{"formula": "Mg2Mn3O7", "sg": "P-1", "xc": "r2SCAN+U", "mean atoms-in-molecules (AIM) charge on Mg [e]": 1.76, "mean atoms-in-molecules (AIM) charge on Mn [e]": 1.87, "mean atoms-in-molecules (AIM) charge on O [e]": -1.30}
{"formula": "CrFe2Ir3", "sg": "Cmmm", "xc": "r2SCAN", "mean atoms-in-molecules (AIM) charge on Cr [e]": 1.01, "mean atoms-in-molecules (AIM) charge on Fe [e]": 0.72, "mean atoms-in-molecules (AIM) charge on Ir [e]": -0.82}
{"formula": "Fe10GaAl5", "sg": "I422", "xc": "r2SCAN", "mean atoms-in-molecules (AIM) charge on Fe [e]": -0.60, "mean atoms-in-molecules (AIM) charge on Ga [e]": -1.12, "mean atoms-in-molecules (AIM) charge on Al [e]": 1.43}
{"formula": "Bi2MgSnO6", "sg": "P21/c", "xc": "r2SCAN", "mean atoms-in-molecules (AIM) charge on Bi [e]": 1.93, "mean atoms-in-molecules (AIM) charge on Mg [e]": 1.77, "mean atoms-in-molecules (AIM) charge on Sn [e]": 2.53, "mean atoms-in-molecules (AIM) charge on O [e]": -1.36}
{"formula": "CsNaThTe3", "sg": "P21/m", "xc": "r2SCAN+rVV10", "mean atoms-in-molecules (AIM) charge on Cs [e]": 0.79, "mean atoms-in-molecules (AIM) charge on Na [e]": 0.80, "mean atoms-in-molecules (AIM) charge on Th [e]": 2.05, "mean atoms-in-molecules (AIM) charge on Te [e]": -1.21}
{"formula": "Sm2RuGe2", "sg": "C2/m", "xc": "r2SCAN", "mean atoms-in-molecules (AIM) charge on Sm [e]": 1.41, "mean atoms-in-molecules (AIM) charge on Ru [e]": -0.91, "mean atoms-in-molecules (AIM) charge on Ge [e]": -0.95}
{"formula": "Rb3Mn2PaO8", "sg": "C2", "xc": "r2SCAN+U", "mean atoms-in-molecules (AIM) charge on Rb [e]": 0.87, "mean atoms-in-molecules (AIM) charge on Mn [e]": 1.86, "mean atoms-in-molecules (AIM) charge on Pa [e]": 2.96, "mean atoms-in-molecules (AIM) charge on O [e]": -1.16}
{"formula": "Y3Pd2Ga9", "sg": "Immm", "xc": "r2SCAN", "mean atoms-in-molecules (AIM) charge on Y [e]": 1.62, "mean atoms-in-molecules (AIM) charge on Pd [e]": -0.86, "mean atoms-in-molecules (AIM) charge on Ga [e]": -0.35}
{"formula": "Sr2Au3Sn6", "sg": "P-62m", "xc": "r2SCAN", "mean atoms-in-molecules (AIM) charge on Sr [e]": 1.43, "mean atoms-in-molecules (AIM) charge on Au [e]": -1.14, "mean atoms-in-molecules (AIM) charge on Sn [e]": 0.09}
{"formula": "SrPdN", "sg": "P42/mmc", "xc": "r2SCAN", "mean atoms-in-molecules (AIM) charge on Sr [e]": 1.46, "mean atoms-in-molecules (AIM) charge on Pd [e]": -0.13, "mean atoms-in-molecules (AIM) charge on N [e]": -1.33}
{"formula": "Ti2Ni5Ir", "sg": "Pbam", "xc": "r2SCAN", "mean atoms-in-molecules (AIM) charge on Ti [e]": 1.50, "mean atoms-in-molecules (AIM) charge on Ni [e]": -0.38, "mean atoms-in-molecules (AIM) charge on Ir [e]": -1.11}
{"formula": "Cu8Al2Si", "sg": "C2/m", "xc": "r2SCAN", "mean atoms-in-molecules (AIM) charge on Cu [e]": -0.39, "mean atoms-in-molecules (AIM) charge on Al [e]": 1.55, "mean atoms-in-molecules (AIM) charge on Si [e]": 0.02}